First-principles data

When ordered In0.25Ga0.75Se0.75S0.25 (space group P3m1) (+2% biaxial strain in the (0001) plane, other dimensions held) is calculated with PBE+D3(BJ), the lowest zone-centre optic mode frequency (negative when imaginary) is 18.33 1/cm.
We ran PBE+D3(BJ) on TiSn2S6 (space group P-3m1) and found that its direction-averaged hole mass mh (harmonic mean) is 0.930 m_e.
When the Rh-Cu compound Rh3Cu (space group Pmmm) (on the lattice of Pt3Cu) is calculated with WC, the theoretical band-gap energy is 0.00 eV.
We ran SevenNet-0 (machine-learned potential) on ordered PtGe0.125Si0.875 (space group Pm) (-3% biaxial strain in the (100) plane) and found that its ΔE vs. the undeformed cell is 10.54 meV atom⁻¹ and its average in-plane stress (σxx + σyy)/2 (tensile > 0) is -3.661 GPa.
We ran DFT-PBE on InPb4Te5 (space group I4/mmm) (-2% uniaxial strain along [100]) (remark: doubtful: the k-mesh, or the interpolation on it, may be too coarse) and found that its mean density of states in a window of roughly ±0.2 eV centred on EF is 0.162 states/eV per atom.
We ran PBE+U on FeLa2BiO6 (space group R-3) and found that its magnetic moment per atom is 0.50 Bohr magnetons per atom.
We ran DFT-PBEsol on chalcopyrite LiInSe2 and found that its theoretical band-gap energy is 1.60 eV. Experimentally, LiInSe2 (Pna21) has a band gap of 2.86 eV.
When LaYO3 (space group P3m1) is calculated with PW91, the CBM effective mass is 1.06 m_e.